{"compound": "an isolated pair of neutral F and Mg atoms", "system": "lowest electronic state found, positive if the Mg end is positive", "method": "scalar-relativistic r²SCAN", "dipole moment (1.5 Å apart) [D]": 2.10}
{"compound": "gaseous SiMe3(hmds)", "system": "hmds: bis(trimethylsilyl)amido", "method": "PBE0-D3(BJ)", "dipole moment [D]": 0.02, "HOMO energy [eV]": -6.81, "calculated HOMO-LUMO gap [eV]": 6.50, "zero-point energy [kJ/mol]": 897.5, "standard entropy at 298 K [J/(mol K)]": 630, "harmonic wavenumber of the strongest infrared band [cm-1]": 945}